First-principles data

| formula | system | theory | remark | initial-state O 1s binding-energy shift (relative to its element's mean in the defect-free film) [eV] | initial-state O 1s binding-energy shift (relative to the same atom without the defect) [eV] |
|---|---|---|---|---|---|
| amorphous InGaZnO4 quenched at 270 K/ps | O atom (bonded to 1 In and 3 Zn; 3.09 Å from the defect) at an O vacancy holding two H (charge 0; as two H on metals; the missing O was bonded to 3 Zn; nearest metals Zn at 1.6 Å, Zn at 2.1 Å, Zn at 2.3 Å, Zn at 3.1 Å and In at 3.7 Å) | r²SCAN | not checked against measurements; a learned potential made the glass; with the core hole its sign may differ | -0.14 | 0.18 |
| In-Ga-O in the amorphous phase (In:Ga at. ratio 1:1) | O atom (bonded to 1 In and 2 Ga; 2.96 Å from the defect) at interstitial H (charge -1; as H on metal; nearest metals In at 1.8 Å, Ga at 2.7 Å, In at 2.8 Å, Ga at 2.9 Å and Ga at 3.1 Å) | r²SCAN | not checked against measurements; a learned potential made the glass; usually not the lowest form at this charge; without the cell's charged background, about 0.2 eV higher per unit of positive charge; with the core hole its sign may differ | -0.14 | -0.04 |
| amorphous oxide with a metal composition of In:Ga:Zn = 10:1:1 | O atom (bonded to 4 In; 3.06 Å from the defect) at an O vacancy (charge 0; the missing O was bonded to 4 In; nearest metals In at 1.9 Å, In at 2.1 Å, In at 2.3 Å, In at 2.3 Å and In at 3.4 Å) | r²SCAN | not checked against measurements; a learned potential made the glass; with the core hole its sign may differ | 0.32 | 0.14 |
| amorphous oxide with a metal composition of In:Ga:Zn = 4:2:3 | O atom (bonded to 1 In and 3 Zn; to 2 In and 1 Zn without the defect; 2.61 Å from the defect) at interstitial H (charge -1; as H on metal; nearest metals In at 1.7 Å, In at 2.1 Å, Zn at 2.9 Å, Ga at 3.0 Å and In at 3.1 Å) | r²SCAN | not checked against measurements; a learned potential made the glass; usually not the lowest form at this charge; without the cell's charged background, about 0.2 eV higher per unit of positive charge; with the core hole its sign may differ | -0.67 | -0.25 |
| amorphous In-Ga-Zn oxide (In:Ga:Zn = 3:1:2) | O atom (bonded to 2 Ga and 1 Zn; 2.99 Å from the defect) at an O vacancy holding one H (charge +1; as H on metal; the missing O was bonded to 2 In and 2 Zn; nearest metals Zn at 1.8 Å, In at 2.1 Å, In at 2.5 Å, Zn at 2.6 Å and In at 3.1 Å) | r²SCAN | not checked against measurements; a learned potential made the glass; without the cell's charged background, about 0.2 eV higher per unit of positive charge; with the core hole its sign may differ | 0.00 | -0.12 |
| In2O3 (amorphous) | O atom (bonded to 3 In; 2.44 Å from the defect) at an O vacancy holding one H (charge +1; as H on metal; the missing O was bonded to 4 In; nearest metals In at 2.2 Å, In at 2.2 Å, In at 2.4 Å, In at 2.6 Å and In at 3.6 Å) | r²SCAN | not checked against measurements; a learned potential made the glass; includes a lasting rearrangement of the glass; without the cell's charged background, about 0.2 eV higher per unit of positive charge; with the core hole its sign may differ | 0.13 | 0.54 |
| amorphous oxide with a metal composition of In:Ga:Zn = 1:1:4 | O atom (bonded to 1 In and 4 Zn; 3.12 Å from the defect) at an O vacancy holding one H (charge -1; as H on metal; the missing O was bonded to 1 In, 1 Ga and 2 Zn; nearest metals Zn at 1.6 Å, In at 1.6 Å, Zn at 2.1 Å, Zn at 2.4 Å and Ga at 2.9 Å) | r²SCAN | not checked against measurements; a learned potential made the glass; it may ionize in a larger cell; metals trap two of the electrons, and in HSE06 such forms are almost never as stable as charge +1; without the cell's charged background, about 0.2 eV higher per unit of positive charge; with the core hole its sign may differ | 0.11 | 0.02 |
| amorphous oxide with a metal composition of In:Ga:Zn = 3:1:1 | O atom (bonded to 2 In and 2 Zn; 3.41 Å from the defect) at an O vacancy (charge 0; the missing O was bonded to 3 In and 1 Ga; nearest metals In at 1.7 Å, Ga at 1.7 Å, In at 2.6 Å, In at 2.8 Å and In at 3.5 Å) | r²SCAN | not checked against measurements; a learned potential made the glass; with the core hole its sign may differ | 0.07 | -0.07 |
| Ga2O3 (amorphous) | O atom (of a hydroxyl; neighbours Ga at 1.96 Å (which has 5 O), Ga at 2.12 Å (4 O); H at 0.967 Å; 0.97 Å from the defect) at interstitial H (charge -1; as a hydroxyl; nearest metals Ga at 2.4 Å, Ga at 2.7 Å, Ga at 3.6 Å, Ga at 3.7 Å and Ga at 3.7 Å) | r²SCAN | not checked against measurements; a learned potential made the glass; metals trap two of the electrons, and in HSE06 such forms are almost never as stable as charge +1; without the cell's charged background, about 0.2 eV higher per unit of positive charge; with the core hole its sign may differ | -0.39 | -0.24 |
| amorphous oxide with a metal composition of In:Ga:Zn = 3:2:1 | O atom (bonded to 2 In and 2 Zn; 3.18 Å from the defect) at an O vacancy holding two H (charge +2; as one H on metal and a hydroxyl; the missing O was bonded to 2 In, 1 Ga and 1 Zn; nearest metals Ga at 1.9 Å, Zn at 2.4 Å, In at 2.7 Å, In at 3.0 Å and In at 3.7 Å) | r²SCAN | not checked against measurements; a learned potential made the glass; without the cell's charged background, about 0.2 eV higher per unit of positive charge; with the core hole its sign may differ | 0.51 | 0.15 |
| Ga-Zn-O in the amorphous phase (Ga:Zn at. ratio 1:5) | O atom (bonded to 4 Zn; 3.53 Å from the defect) at an O vacancy (charge +2; the missing O was bonded to 4 Zn; nearest metals Zn at 2.4 Å, Zn at 2.5 Å, Zn at 2.5 Å, Zn at 2.7 Å and Zn at 3.6 Å) | r²SCAN | not checked against measurements; a learned potential made the glass; without the cell's charged background, about 0.2 eV higher per unit of positive charge; with the core hole its sign may differ | 0.74 | 0.34 |
| amorphous In-Ga-Zn oxide (In:Ga:Zn = 1:3:2) | O atom (bonded to 1 In, 1 Ga and 1 Zn; 2.95 Å from the defect) at interstitial H (charge -1; as a hydroxyl; nearest metals Zn at 2.6 Å, In at 2.6 Å, In at 2.7 Å, Ga at 3.0 Å and Ga at 3.1 Å) | r²SCAN | not checked against measurements; a learned potential made the glass; metals trap two of the electrons, and in HSE06 such forms are almost never as stable as charge +1; without the cell's charged background, about 0.2 eV higher per unit of positive charge; with the core hole its sign may differ | -0.76 | 0.03 |
| amorphous oxide with a metal composition of In:Ga:Zn = 2:2:1 | O atom (bonded to 1 In, 2 Ga and 1 Zn; 3.81 Å from the defect) at interstitial H (charge -1; as H on metal; nearest metals In at 1.8 Å, In at 2.0 Å, Ga at 2.8 Å, In at 3.1 Å and Zn at 3.2 Å) | r²SCAN | not checked against measurements; a learned potential made the glass; usually not the lowest form at this charge; without the cell's charged background, about 0.2 eV higher per unit of positive charge; with the core hole its sign may differ | 0.51 | -0.02 |
| amorphous oxide with a metal composition of In:Ga:Zn = 2:1:1 | O atom (bonded to 1 In and 3 Zn; to 1 In and 4 Zn without the defect; 3.73 Å from the defect) at an O vacancy (charge +2; the missing O was bonded to 2 In and 1 Ga; nearest metals In at 2.2 Å, Ga at 2.7 Å, Zn at 2.7 Å, In at 2.7 Å and Zn at 3.0 Å) | r²SCAN | not checked against measurements; a learned potential made the glass; without the cell's charged background, about 0.2 eV higher per unit of positive charge; with the core hole its sign may differ | -0.30 | -0.19 |